Simulation summary

With mBEEF, we obtain for the Y-Sc-Ag compound Y3ScAg2 (space group P4/mmm, no. 123) (remark: doubtful: it includes the strain energy of another functional's geometry) an E_form of -0.26 eV per atom.